Calculated properties

Sc3CO2 in Fddd; r2SCAN meta-GGA; density 4.28 g/cm³; energy above competing phases -28 meV/atom; cohesive energy 6.79 eV/atom; states at Fermi level 0.23 per eV per atom